Simulation summary

Ba3ScAlBi4 in Cm by MS0 (remark: doubtful: it includes the strain energy of another functional's geometry) → energy of formation -0.77 eV/atom
alpha-V2O5 in Pmmn, (100) surface, 3.5 Å film by r2SCAN+D3(BJ)-ATM → calculated band gap 2.71 eV; vs lab value: bulk V2O5 (Pmmn): band gap 2.34 eV
Nb3Mo2CrC2N4 in Cm by r2SCAN meta-GGA (remark: doubtful: it includes the strain energy of another functional's geometry) → energy of formation -0.58 eV/atom
LaTiP2O8 in C2, Cl substituting for O (site 4 of 4), 1 in 32 by HSE06 hybrid DFT → calculated gap between filled and empty levels 0.730 eV, net spin moment of the cell 5 μB, largest spin moment on one atom 1.290 μB
Ba2CaReO6 in I4/m, (100) surface, 5.9 Å film by r2SCAN+SOC → work function 2.36 eV
In₃Ti₂ in P4/m by PET-OMat-S (machine-learned potential) → volume 20.1 Å³/atom
face-centered cubic Au, Y at a substitutional site (Y_Au), 1 in 27 by DFT (PBEsol) (remark: doubtful) → substitution energy -2.35 eV
Zr2CoGa3 in P63/mmc, (10-10) surface, 9.0 Å film by EV93 → density of states within about 0.2 eV of the Fermi level 0.942 states/eV per atom
GaLaY₃Zn₃ in R3m by r2SCAN-L (remark: doubtful: it includes the strain energy of another functional's geometry) → energy of mixing from La4Zn3Ga and Y4Zn3Ga in the R-3m structure 20.96 meV/atom
Ba₂Cu₂Sc₂Se₅Te in Amm2 by DFT (PBEsol) → energy of formation -1.45 eV/atom
CuInS₂ in R3m, N-for-S substitution (N_S) (next to 1 Cu and 3 In), 1 in 14 by PBEsol+D3(BJ) (remark: doubtful: it includes the strain energy of another functional's geometry) → substitution energy 0.95 eV
(100)-oriented BaCu₂P₂ surface in P4/nmm, 6.3 Å film by EV93 → density of states within about 0.2 eV of the Fermi level 0.544 states/eV per atom
As₃Ga₅NP in Cm by DFT (PBEsol) → volume 19.4 Å³/atom
MgO in Fm-3m, Hf substituting for Mg, 1 in 27 by HSE06 hybrid DFT → calculated widest gap near the Fermi level 5.909 eV, calculated gap between filled and empty levels 0.000 eV, net spin moment of the cell 2 μB, largest spin moment on one atom 1.196 μB; vs lab value: undoped MgO (cubic, Fm-3m): band gap 7.5 eV
CuRh₄Zn₃ in I4/mmm, neutral antisite Rh on the Zn sublattice (Rh_Zn) (site 2 of 2), 32-atom cell, from the pure elements by DFT (PBEsol) → defect formation energy 1.11 eV
Ni₂TeY₅ in Fmmm, Se-for-Te substitution (Se_Te), 1 in 4 by r2SCAN meta-GGA → substitution energy -0.33 eV